Computed values

Task: estimate the r2SCAN+rVV10 result for trigonal silica(01-11) with a calcium oxide (100) overlayer.
Answer: minimum interfacial distance 1.64 angstrom

Task: estimate the r2SCAN+rVV10 result for I4/mcm Mo5Si3(110) on P3121 Te(10-10).
Answer: minimum interfacial distance 2.64 angstrom and interfacial dipole energy 0.0376 eV

Task: estimate the r2SCAN+rVV10 result for Pnnm NiSb2(010) on R-3m Th3N4(01-15).
Answer: minimum interfacial distance 2.04 angstrom and interfacial dipole energy 1.64 eV

Task: estimate the r2SCAN+rVV10 result for aluminum phosphide (110) with a nickel antimonide (10-10) overlayer, lattice match 4.
Answer: minimum interfacial distance 2.41 angstrom and interfacial dipole energy -0.0873 eV